First-principles data

r2SCAN run on amorphous InGaZnO4 of low density (5.53 g/cm³), O atom (bonded to 1 In and 2 Ga; 2.55 Å from the defect) at an O vacancy (charge 0; the missing O was bonded to 2 Ga and 2 Zn; nearest metals Ga at 1.2 Å, Zn at 1.8 Å, Zn at 1.9 Å, Ga at 2.6 Å and Ga at 2.9 Å) (remark: not checked against measurements; a learned potential made the glass; with the core hole its sign may differ) finished: initial-state O 1s binding-energy shift (relative to its element's mean in the defect-free film) = 0.59 eV, initial-state O 1s binding-energy shift (relative to the same atom without the defect) = 0.03 eV